Simulation summary

formula & symmetry & system & functional & result \\
\hline
fcc Fe & Fm-3m & (111) surface & r2SCAN meta-GGA & adsorption energy of H by r2SCAN -0.79 eV; adsorption energy of CO by r2SCAN -1.84 eV; adsorption energy of H less that of CO by r2SCAN 1.05 eV \\
Zr2MoBN2 & Cmcm & (010) surface, slab: large & r2SCAN meta-GGA & adsorption energy of H by r2SCAN -0.69 eV \\